We ran HSE06-D3(BJ)//r2SCAN+rVV10 on the reaction N-H* + SiH3(NiPr2) → N-SiH3* + HNiPr2 (first ligand exchange) on amorphous Si3N4 with 4.3 NH2 and 4.3 NH per nm² (calculated in a cell of 1.16 square nanometers) (remark: one patch of a glass that a learned potential made) and found that its computed thin-slab band gap including surface states before the reaction is 4.34 eV, its ε_HOMO of the starting slab relative to the vacuum level is -5.18 eV and its slab LUMO energy relative to vacuum before the reaction step is -0.83 eV.
We ran HSE06-D3(BJ)//r2SCAN+rVV10 on the etch step (*Ge)Ge(OH)3 + H2O(g) → *GeH + Ge(OH)4(g) (H2O breaking the last Ge-Ge back bond; once the site has reacted with 2 H2O) on Ge(111), with one H on each top Ge atom (1.25 nm² cell) (remark: its k-points omit Γ, so the gap may be too wide) and found that its computed band gap of the thin slab before the reaction step, including surface states is 1.86 eV, its position of the slab's highest filled level prior to reaction, with the vacuum level set to zero is -4.92 eV, its lowest unoccupied level of the slab relative to the vacuum level before reaction is -3.06 eV and its computed thin-slab energy gap at the reaction saddle point, taking surface states into account is 1.61 eV.
We ran r2SCAN+rVV10 on the etch step (*O)3Si(OH) + HF(g) + NH3(g) → (*O)3SiF + H2O(g) + NH3(g) (HF replacing OH, with NH3 as the proton's relay) on a-SiO2 with 2.1 OSiMe3/nm² and 2.1 OH/nm² (reaction site: Si, initial bonds to O: 1.60, 1.61, 1.62 and 1.65 Å, bond broken: 1.62 Å, cell area: 1.45 nm²) (remark: one patch of a glass that a learned potential made; one site of one small amorphous model) and found that its computed band gap of the thin slab before the reaction step, including surface states is 5.60 eV and its computed HOMO–LUMO gap of the thin slab after the step (including surface states, any gaseous product removed) is 5.57 eV.
We ran r2SCAN+rVV10 on the etch step *Ga + *OH + HBr(g) → *Ga-Br + H2O(g) (HBr turning OH into H2O) on β-Ga2O3(010) hydroxylated to 5.8 terminal OH and 5.8 bridging OH per nm² (computational cell spanning 1.37 nm² in the surface plane) and found that its computed band gap of the thin slab before the reaction step, including surface states is 3.40 eV and its computed HOMO–LUMO gap of the thin slab after the step (including surface states, any gaseous product removed) is 2.79 eV.
When the etch step *AlBr2 + HBr(g) → *AlBr2-Br + H (on 1 Br) (HBr splitting its H-Br bond; once the site has reacted with 2 HBr) on bare a-Al2O3 (before the step the site Al has bonds of 1.70, 1.78 and 1.83 (to O) and 2.29 Å (to Br), 1.11 nm² slab cell) is calculated with r2SCAN+rVV10 (remark: one patch of a glass that a learned potential made; the path only exchanges a proton, and ends with the molecule whole; the reference surface relaxed to a lower form; the site starts with other ligands than the equation's), the computed thin-slab energy gap at the reaction saddle point, taking surface states into account is 3.75 eV.
When the reaction ZrCp(NMe2)3 → Zr(C5H5)(NMe2)2* + NMe2* (dissociative adsorption) on bare p(2×2)-reconstructed Si(100) with tilted dimers (calculated in a cell of 1.18 square nanometers) is calculated with HSE06-D3(BJ)//r2SCAN+rVV10 (remark: crowded by its periodic images; its k-points omit Γ, so the gap may be too wide), the computed E_LUMO − E_HOMO of the thin slab in the TS configuration (surface states counted) is 0.97 eV.
When the reaction O-SiH(NMe2)2* + H2O → O-SiH(NMe2)(OH)* + HNMe2 (co-reactant's ligand exchange; following O-H* + SiH(NMe2)3 → O-SiH(NMe2)2* + HNMe2; the grafted Si is bonded to one O of the surface) on hydroxylated monoclinic HfO2(-111), with 2.3 terminal OH and 2.3 bridging OH per nm² (calculated in a cell of 1.31 square nanometers) is calculated with r2SCAN+rVV10, the computed thin-slab band gap including surface states before the reaction is 3.57 eV, the computed E_LUMO − E_HOMO of the thin slab in the TS configuration (surface states counted) is 3.95 eV and the computed HOMO–LUMO gap of the thin slab after reaction (including surface states, any gaseous by-product removed) is 4.48 eV.
We ran HSE06-D3(BJ)//r2SCAN+rVV10 on the etch step (*NH)2(*O)SiF + HF(g) + NH3(g) → (*NH)2SiF2 + *OH + NH3(g) (HF breaking the Si-O back bond, with NH3 as the proton's relay) on amorphous Si2N2O surface with 1.7 NH2/nm², 3.4 OH/nm² and 3.4 NH/nm² (before its 1.64 Å bond breaks, the reacting Si has bonded neighbors F at 1.59 Å, O at 1.64 Å and N at 1.69 and 1.71 Å, simulation cell area 1.18 nm²) (remark: its edge-sharing tetrahedra may be unusually reactive; one patch of a glass that a learned potential made; one site of one small amorphous model; the surface is metastable, as it has a lower form) and found that its computed HOMO–LUMO gap of the thin slab after the step (including surface states, any gaseous product removed) is 5.21 eV, its highest occupied eigenvalue of the reacted slab, referenced to the vacuum level, with no gas-phase products present is -6.50 eV and its vacuum-referenced energy of the slab's lowest unoccupied state after reaction and desorption of any volatile product is -1.29 eV.